Computed values

Compound; Space group; Functional; Remark; Formation energy [eV per atom]; expt.
Mg5Zn3SSe7; R3m; PET-OMat-S (machine-learned potential); -; -1.1; -
In3AlO6; Cm; revTPSS; doubtful: it includes the strain energy of another functional's geometry; -1.8; -
MgInB2C2; Pmm2; DFT-LDA; -; 0.3; -
MoTiN2; R3m; r2SCAN+rVV10; doubtful: it includes the strain energy of another functional's geometry; -1.0; -
calcium fluoride; P4/mmm; PBE+D3(BJ); doubtful: it includes the strain energy of another functional's geometry; -3.8; CaF2 (Fm-3m): formation enthalpy = -1220 kJ/mol, or -4.215 eV/atom (298 K)
ZrW2S6; P-3m1; rev-vdW-DF2; -; -0.9; -
TiWAl2Ni2; Imm2; RPBE; doubtful: it includes the strain energy of another functional's geometry; -0.4; -
ErAl2; Fd-3m; MACE-MPA-0 (machine-learned potential); -; -0.5; -